{"formula": "La2TiMnS6", "sg": "Fm-3m", "xc": "DFT (PBEsol)", "volume [Å^3/atom]": 19.4}
{"formula": "Sc2AlN3", "sg": "P-3m1", "case": "+1.2% uniaxial strain along [0001]", "xc": "DFT (PBEsol)", "electron effective mass m* [m_e]": 0.31}
{"formula": "MnFeCoNi", "sg": "Pmm2", "xc": "DFT (PBE)", "remark": "not the ground state; doubtful: it includes the strain energy of another functional's geometry", "ΔH_f [eV atom⁻¹]": 0.06}
{"formula": "Ga3Te2Se", "case": "free-standing 2D crystal, +4.5% biaxial strain in its plane", "xc": "r²SCAN+rVV10", "remark": "doubtful", "ionization potential (IP) [eV]": 5.51}